Computed values

1. Al1 As1 Ga6 P6 in R3m: r2SCAN+rVV10 computed largest energy gap near the Fermi level 1.516 eV, computed electronic gap between occupied and empty levels 1.516 eV